Computed values

formula; system; functional; ⁷³Ge NQCC (eQV_zz/h) [MHz]; N↑ − N↓ in the atom's Voronoi cell [electrons]
argutite (germanium(IV) oxide); aluminum–aluminum defect pair (Al_Ge–Al_Ge), charge -1, spin 1/2, about Cs symmetry, nucleus: Ge with 6 O at 1.84 to 1.97 Å, 1.97 Å from the atom with the most spin; DD-PBE0 on HSE06 geometries; 22.6; -0.008